Within HSE06, NiSbSe4 in C2/m (at 0.5 GPa) is found to have a density of electronic states g(E) within roughly 0.2 eV on either side of the Fermi level of 0.464 states/eV per atom.
monoclinic PtNb2Se6 in C2/m, No. 12 (+0.8% biaxial strain in the (010) plane) was studied in GFN1-xTB (tight binding), where its density of electronic states g(E) within roughly 0.2 eV on either side of the Fermi level equals 0.417 states/eV per atom.
Within rev-vdW-DF2, CuRhI6 in C2/m is found to have a density of electronic states g(E) within roughly 0.2 eV on either side of the Fermi level of 0.736 states/eV per atom.
Within BLYP, tetragonal TaNi4Al5 in P4/mmm, No. 123 (+1.5% biaxial strain in the (001) plane) is found to have a density of electronic states g(E) within roughly 0.2 eV on either side of the Fermi level of 0.399 states/eV per atom.
monoclinic FeAuAs4 in P2/m, No. 10 was studied in r²SCAN, where its density of electronic states g(E) within roughly 0.2 eV on either side of the Fermi level equals 0.391 states/eV per atom.
Within PBEsol, monoclinic Ni3In2Te2 in C2/m, No. 12 (on the lattice of Ni3Bi2Te2) is found to have a density of electronic states g(E) within roughly 0.2 eV on either side of the Fermi level of 0.575 states/eV per atom.
Within TASK, orthorhombic LiUFe4Sb4 in Cmmm, No. 65 is found to have a density of electronic states g(E) within roughly 0.2 eV on either side of the Fermi level of 0.356 states/eV per atom, a spin polarisation in the vicinity of the Fermi level of 33.91 % and a maximum atom-resolved spin moment of 2.769 Bohr magnetons.
Within r²SCAN, cubic Ba2PtNiS6 in Fm-3m, No. 225 is found to have a density of electronic states g(E) within roughly 0.2 eV on either side of the Fermi level of 1.059 states/eV per atom.
Within optB88-vdW, tetragonal Li2CaZrAs4 in P4mm, No. 99 (-0.75% biaxial strain in the (110) plane) is found to have a density of electronic states g(E) within roughly 0.2 eV on either side of the Fermi level of 0.341 states/eV per atom, a strain energy Es of 0.805 meV/atom and an average in-plane stress (tensile positive) of -0.949 GPa.
Within r²SCAN, orthorhombic TiPtAu7 in Imm2, No. 44 is found to have a density of electronic states g(E) within roughly 0.2 eV on either side of the Fermi level of 0.582 states/eV per atom.
rhombohedral Eu3SnZnTe5 in R3m, No. 160 (at 1 GPa) was studied in r²SCAN, where its density of electronic states g(E) within roughly 0.2 eV on either side of the Fermi level equals 0.838 states/eV per atom, its spin polarisation in the vicinity of the Fermi level equals 96.45 % and its maximum atom-resolved spin moment equals 6.928 Bohr magnetons.
Within HSE06, hexagonal La6CoSn2 in P-62m, No. 189 (-1.5% biaxial strain in the (0001) plane) is found to have a density of electronic states g(E) within roughly 0.2 eV on either side of the Fermi level of 0.981 states/eV per atom, a strain energy Es of 2.825 meV/atom and an average in-plane stress (tensile positive) of -1.142 GPa.